Crystal, Space group, Case, Functional, Remark, Result, measured
trigonal VMoN2(10-10) surface, "P-3m1, trigonal", 7.2 Å film, r²SCAN, -, electronic density of states near the Fermi level (within about 0.2 eV) 0.632 states/eV per atom, -
As2STe2, Cm, "(010) surface, 3.9 Å film", LDA, -, electron affinity 4.4 eV, -
orthorhombic Ba2OI2, "Ibam, orthorhombic", "P dopant on an O site, 1 in 10", HSEsol, doubtful, calculated largest energy gap near the Fermi level 1.411 eV, -
GeSiO4, I41md, "(110) surface, 4.3 Å film", MACE-MPA-0 (machine-learned potential), -, surface energy 0.9 J m-2, -
orthorhombic Cd2HgF6, "Immm, orthorhombic", -, PBEsol, -, electron effective mass 0.35 m_e, -
trigonal TiSiC2, "P3m1, trigonal", "P dopant on a C site (site 8 of 8), 1 in 24", PBE, -, substitutional energy -0.1 eV, -
monoclinic SnZn2O3, "Cm, monoclinic", -, LDA, -, heat of formation -1.6 eV/atom, -
monoclinic H2CoO2, "C2/m, monoclinic", -, rVV10, -, a 5.656 Å; unit-cell parameter b 3.147 Å; cell parameter along the c axis 4.558 Å, -
rhombohedral ZrTa4C5, "R-3m, rhombohedral", "Mo dopant on a Zr site, 1 in 4", r²SCAN, doubtful, electronic density of states near the Fermi level (within about 0.4 eV) 0.287 states/eV per atom, -
rhombohedral cadmium metagermanate(11-20) surface, "R-3c, rhombohedral", 10.6 Å film, PET-OMAD-S (machine-learned potential), "doubtful: the cells may differ in a second way, such as a distortion that only some of them made, so their differences needn't come from the stated change", surface energy 0.9 J m-2, -
berndtite (tin(IV) sulfide), "P-3m1, trigonal", "two-dimensional (2D) nanosheet, 4 layers", PBE+D3(BJ), -, electron effective mass 0.39 m_e, -
orthorhombic HfWO4, "Cmmm, orthorhombic", -, PBEsol, -, Debye temperature ΘD from the average sound velocity 417.3 K, -
L10 AuAg, P4/mmm, "(110) surface, 6.2 Å film", PBE, -, surface energy 0.9 J m-2, -
trigonal Ta2NbC3, "P-3m1, trigonal", "neutral C monovacancy (next to 6 Ta), 24-atom cell", PBEsol, -, electronic density of states near the Fermi level (within about 0.4 eV) 0.361 states/eV per atom, -
malayaite (CaSnSiO5), -, "Ge dopant on a Si site, 1 in 4", PBEsol, -, a 6.712 Å; unit-cell parameter b 8.953 Å; cell parameter along the c axis 7.194 Å; average of the 4 shortest interatomic distances from the doping site 1.762 Å; relative change in volume per atom 1.224 %, -
tetragonal Fe2Co2Ni3Pt, "I4mm, tetragonal", -, PET-OMat-S (machine-learned potential), -, compression modulus 176 GPa, -
SnSiO4, P-421m, "(100) surface, 4.5 Å film", PBE, -, VBM depth below vacuum 7.9 eV, -
monoclinic Al3GaP3As, "Cm, monoclinic", -, PBE, -, maximum zone-centre vibrational frequency of the computational cell 423.9 cm⁻¹, -
Bi6Te6SeS2, -, sheet, PET-OMAD-S (machine-learned potential), doubtful: the cell and its end members may not have kept one structure, alloy formation energy referenced to the corresponding Bi2Te2Se and Bi2Te2S sheets 2.002 meV/atom, -
tetragonal MnFe(110) surface, "P4/mmm, tetragonal", 10.3 Å film, LDA, doubtful: it includes the strain energy of another functional's geometry, surface energy 4.0 J m-2, -
monoclinic TiSn3S7Se, "Cm, monoclinic", "two-dimensional (2D) nanosheet, 2 layers", LDA, doubtful, VBM depth below vacuum 6.7 eV, -
K2TaNbS6, Pm, -, AM05, doubtful: it includes the strain energy of another functional's geometry, "energy of mixing ΔE_mix (reference states: KNbS3 and KTaS3, both in space group R3m) -0.219 meV/atom", -
RuIrO4, Cmmm, "neutral Ru-on-Ir antisite, under -1.5% of biaxial strain in the (100) plane ({110} on the underlying tetragonal axes), 24-atom cell, from the pure elements", SevenNet-l3i5 (machine-learned potential), -, defect formation enthalpy ΔHf -0.6 eV, -
cubic magnesia(110) surface, "Fm-3m, cubic", 7.5 Å film, r²SCAN, -, electron affinity 2.4 eV, MgO (Fm-3m): electron affinity 1.2 eV